crystal  space group  case  functional  remark  result
HfZrO4  Pc  Co on Hf's site, net spin 4 μB at charge -1 and 3 μB at charge -2  DFT-r2SCAN  a real capture probably passes through an excited state; the host also self-traps holes; from an extrapolated curve; such barriers missed their lab check, and real ones can be far lower  classical capture barrier from the configuration-coordinate curves (hole capture at charge -2) 0.23 eV
low quartz (SiO2)  -  Mg-Sn pair (MgSi–SnSi), overall spin moment 0 μB when the defect charge is 0, 1 μB when it is -1  HISS  it has rearranged away from the named sites; a lower electronic state was found; one vibration describes it poorly; the carrier changes its orbital on the way; from an extrapolated curve; such barriers missed their lab check, and real ones can be far lower  classical capture barrier from the configuration-coordinate curves (electron capture at charge 0) 0.01 eV
monoclinic Ga2O3  -  Cr atom occupying a Ga lattice site (CrGa), Ga sublattice position coordinated by 4 O atoms, mean separation 1.84 Å, total spin magnetization 0 μB (charge state +3), 1 μB (charge state +2)  DFT-HSE06  such barriers missed their lab check, and real ones can be far lower  classical capture barrier from the configuration-coordinate curves (electron capture at charge +3) 1.65 eV; Marcus capture barrier (electron capture at charge +3) 1.64 eV
wurtzite GaN  -  Mo atom occupying a Ga lattice site (MoGa), overall spin moment 1 μB when the defect charge is +2, 2 μB when it is +1  DFT-HSE06  from an extrapolated curve; such barriers missed their lab check, and real ones can be far lower  classical capture barrier from the configuration-coordinate curves (hole capture at charge +1) 0.16 eV
monoclinic HfO2  P21/c  interstitial Mo, net spin 1 μB at charge +1 and 0 μB at charge 0  HISS  the spin is unsure; such barriers missed their lab check, and real ones can be far lower  classical capture barrier from the configuration-coordinate curves (electron capture at charge +1) 0.09 eV; Marcus capture barrier (electron capture at charge +1) 0.07 eV
ZnGaInO4  P2/m  N atom occupying an O lattice site (NO), ordered-cation model, O site with local environment Ga×2, Zn×2, mean 1.99 Å, N↑ − N↓ equivalent to 2 μB at q = +3 and 1 μB at q = +2  DD-r2SCAN  one charge is never the lowest (negative U); the spin is unsure; an unsure charge correction; from an extrapolated curve; such barriers missed their lab check, and real ones can be far lower  classical capture barrier from the configuration-coordinate curves (electron capture at charge +3) 0.09 eV
β-Si3N4  -  Si monovacancy (VSi), overall spin moment 0 μB when the defect charge is -2, 1 μB when it is -3  DFT-r2SCAN  a lower electronic state was found; one vibration describes it poorly; such barriers missed their lab check, and real ones can be far lower  classical capture barrier from the configuration-coordinate curves (electron capture at charge -2) 0.01 eV
4H-SiC  -  Os atom occupying a Si lattice site (OsSi), Si_h site, net magnetic moment 0 μB when the charge is 0 and 1 μB when it is -1  DFT-r2SCAN  such barriers missed their lab check, and real ones can be far lower  classical capture barrier from the configuration-coordinate curves (electron capture at charge 0) 0.00 eV; Marcus capture barrier (electron capture at charge 0) 0.00 eV
zinc blende SiGe  F-43m  vacancy-F pair (V_Si–F_i), chemically ordered alloy, total spin moment of 1 μ_B in the 0 charge state and 2 μ_B in the -1 charge state  DFT-r2SCAN  the same atoms are lower as another defect; the spin is unsure; from an extrapolated curve; such barriers missed their lab check, and real ones can be far lower  classical capture barrier from the configuration-coordinate curves (electron capture at charge 0) 0.17 eV
bixbyite In2O3  Ia-3  vacancy of O next to interstitial H, net spin 1 μB at charge +2 and 0 μB at charge +1, in a metastable form at charge +2  HISS  one charge is never the lowest (negative U); the pair isn't bound at some charges; one vibration describes it poorly; the host also self-traps holes; such barriers missed their lab check, and real ones can be far lower  classical capture barrier from the configuration-coordinate curves (hole capture at charge +1) 0.19 eV
wurtzite ZnO  -  O monovacancy (VO), overall spin moment 0 μB when the defect charge is +2, 1 μB when it is +1  HISS  one charge is never the lowest (negative U); from an extrapolated curve; such barriers missed their lab check, and real ones can be far lower  classical capture barrier from the configuration-coordinate curves (electron capture at charge +2) 0.00 eV; Marcus capture barrier (electron capture at charge +2) 0.01 eV; Marcus capture barrier (hole capture at charge +1) 0.41 eV
zircon-type HfSiO4  -  P atom occupying a Si lattice site (PSi), overall spin moment 1 μB when the defect charge is -4, 0 μB when it is -5  HISS  it has rearranged away from the named sites; one charge is never the lowest (negative U); an unsure charge correction; one vibration describes it poorly; such barriers missed their lab check, and real ones can be far lower  classical capture barrier from the configuration-coordinate curves (electron capture at charge -4) 0.57 eV; Marcus capture barrier (electron capture at charge -4) 0.16 eV
zinc-blende InP  F-43m  Ga on P's site, net spin 1 μB at charge -1 and 0 μB at charge -2  DD-r2SCAN  such barriers missed their lab check, and real ones can be far lower  classical capture barrier from the configuration-coordinate curves (electron capture at charge -1) 0.01 eV; Marcus capture barrier (electron capture at charge -1) 0.01 eV; Marcus capture barrier (hole capture at charge -2) 0.77 eV
diamond cubic Si  Fd-3m  Pd on Si's site, net spin 1 μB at charge +1 and 0 μB at charge 0  DD-r2SCAN  the spin is unsure; the carrier changes its orbital on the way; from an extrapolated curve; such barriers missed their lab check, and real ones can be far lower  classical capture barrier from the configuration-coordinate curves (hole capture at charge 0) 0.09 eV
2H-AlN  -  C interstitial defect (C_i), μ_tot(q = -1) = 1 μB, μ_tot(q = -2) = 0 μB, q = -2 in a metastable atomic configuration  DFT-HSE06  such barriers missed their lab check, and real ones can be far lower  classical capture barrier from the configuration-coordinate curves (electron capture at charge -1) 0.00 eV; Marcus capture barrier (electron capture at charge -1) 0.00 eV
Si2N2O  Cmc21  Al on Si's site, net spin 1 μB at charge 0 and 0 μB at charge -1  HISS  the carrier changes its orbital on the way; from an extrapolated curve; such barriers missed their lab check, and real ones can be far lower  classical capture barrier from the configuration-coordinate curves (hole capture at charge -1) 0.00 eV
m-ZrO2  -  Ru atom occupying a Zr lattice site (RuZr), overall spin moment 1 μB when the defect charge is -1, 0 μB when it is -2  DFT-HSE06  such barriers missed their lab check, and real ones can be far lower  classical capture barrier from the configuration-coordinate curves (electron capture at charge -1) 0.06 eV; Marcus capture barrier (electron capture at charge -1) 0.04 eV
alpha-Al2O3  -  P atom occupying an O lattice site (PO), μ_tot(q = +2) = 1 μB, μ_tot(q = +1) = 0 μB, q = +1 in a metastable atomic configuration  DFT-r2SCAN  one charge is never the lowest (negative U); such barriers missed their lab check, and real ones can be far lower  classical capture barrier from the configuration-coordinate curves (electron capture at charge +2) 2.20 eV; Marcus capture barrier (electron capture at charge +2) 2.40 eV; classical capture barrier from the configuration-coordinate curves (hole capture at charge +1) 0.14 eV; Marcus capture barrier (hole capture at charge +1) 0.07 eV
cubic Y2O3  -  O monovacancy (VO), overall spin moment 0 μB when the defect charge is 0, 1 μB when it is -1  DFT-HSE06  such barriers missed their lab check, and real ones can be far lower  classical capture barrier from the configuration-coordinate curves (electron capture at charge 0) 0.08 eV; Marcus capture barrier (electron capture at charge 0) 0.08 eV
diamond-cubic Ge  Fd-3m  Ni on Ge's site, net spin 2 μB at charge 0 and 1 μB at charge -1  DD-r2SCAN  the spin is unsure; the carrier changes its orbital on the way; from an extrapolated curve; such barriers missed their lab check, and real ones can be far lower  classical capture barrier from the configuration-coordinate curves (hole capture at charge -1) 0.01 eV; Marcus capture barrier (hole capture at charge -1) 0.03 eV